Simulation summary

[HSE] HfZrGeP (#160): DOS near EF (about ±0.2 eV) = 0.554 states/eV per atom, ⟨vF⟩ = 3.636 10⁵ m/s
[r²SCAN] BaAu₂InSn (#119): E_f = -0.6 eV per atom